First-principles data

- a free-standing (111) film of 5 cation layers cut from monoclinic (P21/c) Hf0.5Zr0.5O2, Hf and Zr in alternate planes, with 4 × (O replaced by 2 F) on each face per 49 Å² cell: r2SCAN+rVV10 (remark: not checked against measurements) σ_surf along the 7.29 Å cell vector (tension-positive convention) -0.20 N/m, surface stress ⊥ 7.29 Å cell edge (+ tensile, − compressive) 1.61 N/m, absolute shear surface stress along the 7.29 Å lattice vector 0.88 N/m